1. Ge(110), with one H on each top Ge atom, etch step (*Ge)(*GeH)2Ge(OCH3) + HF(g) → (*Ge)(*GeH)GeF(OCH3) + *GeH2 (HF breaking the Ge-Ge chain bond), 1.36 nm² cell: r2SCAN+rVV10 length of the newly formed Ge–F bond in the product 1.78 angstrom, length of the newly formed Ge–H bond in the product 1.54 angstrom